| formula | space group | system | theory | result |
|---|---|---|---|---|
| BiSb3Se3Te3 | R3m, No. 160 | uniaxially strained by +1.6% along [100] | PET-MAD-S 1.6+D3(BJ) (machine-learned potential) | strain energy per atom 1.158 meV per atom; σ (uniaxial, tension positive) 0.752 GPa |
| Cu6TaNbTe8 | P-42m | +1.6% biaxial strain in the (110) plane | PBEsol | strain energy per atom 2.804 meV per atom; mean in-plane normal stress in the tension-positive convention 1.147 GPa |
| ordered Ta0.5Nb0.5P | Pc, No. 7 | ε_biax = -1% in the (001) plane | PBEsol | strain energy per atom 3.954 meV per atom; mean in-plane normal stress in the tension-positive convention -4.179 GPa |
| Cu4InGa3O8 | P-3m1, No. 164 | [11-20]–[0001] shear strain: +2.25% | CHGNet 0.3.0 (machine-learned potential) | strain energy per atom 0.310 meV per atom; stress in shear 0.362 GPa |
| ordered MoS0.25Te1.75 | Pm, No. 6 | [100]–[001] shear strain: +3.6% | rev-vdW-DF2 | strain energy per atom 1.843 meV per atom; stress in shear 0.663 GPa |
| In2GaAs2Sb | Cm, No. 8 | ε_biax = +1.6% in the (100) plane | PBEsol | strain energy per atom 4.589 meV per atom; mean in-plane normal stress in the tension-positive convention 1.623 GPa |
| Lu2RhCoC2 | Pmmm | +1.5% biaxial strain in the (100) plane | PET-OMat-S (machine-learned potential) | strain energy per atom 7.441 meV per atom; mean in-plane normal stress in the tension-positive convention 5.131 GPa |
| ordered Hf0.5Zr0.5O2 | P-4m2, No. 115 | biaxially strained by +3% in the (001) plane, cell otherwise fixed | PET-OMat-S (machine-learned potential) | strain energy per atom 34.29 meV per atom; mean in-plane normal stress in the tension-positive convention 14.95 GPa |